Calculated properties

| Crystal | Case | Theory | Remark | E_max(proposed path) − E(adsorbed reactant) [eV] |
|---|---|---|---|---|
| reaction O2* → 2 O* on Ru(10-15) precovered with 2.2 tmm per nm² | 1.35 nm² cell, tmm: trimethylenemethane | RPBE//rev-vdW-DF2 | the layer rearranges into a lower form than its reference; an adsorbed state may be short-lived; it may split as it lands; counts from the reactant's rearranged layer; the search may have missed a lower arrangement of the layer; no saddle was found on the path | 0.00 |